Simulation summary

r²SCAN predicts that tetragonal Ti2FePtCo2Al2 in #115 has a magnetic moment of 0.2 μB/atom.
rMGGAC gives rhombohedral CsRbO8BrCl in #160 a strong-absorption onset (α = 10 μm⁻¹) of 6.613 eV, a reflectance at 589 nm of 4.712 %, a refractive index at 589 nm of 1.554, a k (589 nm) of 0.000, a refractive index at 193 nm of 1.897 and a k (193 nm) of 0.018.
r²SCAN gives monoclinic InGa5Te3Se3 in #8 (+0.5% equibiaxial strain in (001)) a theoretical minimum vertical band gap of 1.389 eV.
LDA gives CoPd3 in Cmmm a magnetic moment of 0.7 μB/atom. When CoPd3 (phase not stated) is measured, the saturation moment per atom is 0.84 μB.